Calculated properties

Pd₂AgAu (P2/m); DFT (LDA) (remark: doubtful: it includes the strain energy of another functional's geometry); ΔE_mix vs. R3̄m PdAg and R3̄m PdAu: -14.92 meV atom⁻¹